Computed values

1. Sn2SSe2Te in Pm, sheet, 1 layer: r²SCAN+D3(BJ) (remark: doubtful) electron affinity 5.47 eV
2. lonsdaleite (C) in P63/mmc, (0001) surface, 10.4 Å film, hydrogen-capped: PBE+D3(BJ) electron affinity 0.86 eV